{"formula": "IrRu2", "sg": "I4/mmm", "case": "on the lattice of IrPt2", "xc": "r²SCAN", "remark": "doubtful", "electrical resistivity at 300 K [μΩ·cm]": 18.6}
{"formula": "Zr₃Mg", "sg": "P6̄m2, hexagonal", "xc": "EAM (force field)", "lowest Γ-point phonon frequency excluding acoustic modes (imaginary reported as negative) [cm^-1]": 59.99}
{"formula": "Sr2FeO3", "sg": "Immm", "xc": "r²SCAN", "net spin moment [Bohr magnetons per atom]": 0.67}
{"formula": "Fe₂NbZr", "sg": "P4/mmm, tetragonal", "xc": "GGA-PBEsol", "elastic constant C12 [GPa]": 128.8, "elastic constant C13 [GPa]": 137.8, "elastic constant C33 [GPa]": 285.8, "elastic constant C44 [GPa]": 48.44, "maximum atom-resolved spin moment [μ_B]": 0.783, "Voigt-Reuss-Hill Poisson ratio ν_VRH": 0.360}
{"formula": "SnPdLa₂", "sg": "P4/mmm, tetragonal", "xc": "HSE", "calculated band gap Eg [eV]": 0.00}
{"formula": "InGa5AlAs7", "sg": "R3m", "xc": "GGA-PBEsol", "elastic constant C33 [GPa]": 137.4, "elastic constant C44 [GPa]": 34.41, "Voigt-Reuss-Hill Poisson ratio ν_VRH": 0.255, "empirical Vickers hardness estimate [GPa]": 5.919, "longitudinal sound speed in the polycrystalline material [km s⁻¹]": 4.816, "transverse acoustic velocity vT in polycrystalline form [km s⁻¹]": 2.763}
{"formula": "Zn₄SSe₂Te", "sg": "R3m, rhombohedral", "xc": "r2SCAN0", "calculated band gap Eg [eV]": 2.35}
{"formula": "L21 GaCo₂Fe", "case": "under uniaxial strain of -1.5% in the [111] direction", "xc": "r²SCAN", "remark": "without LO-TO splitting", "maximum zone-center phonon frequency (no LO-TO splitting) [cm^-1]": 286}